DFT results

CeCs₂Br₄Cl₂ (C2/m) / r2SCAN + spin-orbit coupling / valence spin splitting: 0.00 meV / valence spin splitting coefficient α: 0.00 eV Å / conduction spin splitting: 0.00 meV / conduction spin splitting coefficient α: 0.00 eV Å
Ga₂BaI₄ (C2/m) / r2SCAN + spin-orbit coupling / valence spin splitting: 0.00 meV / valence spin splitting coefficient α: 0.00 eV Å / conduction spin splitting: 0.00 meV / conduction spin splitting coefficient α: 0.00 eV Å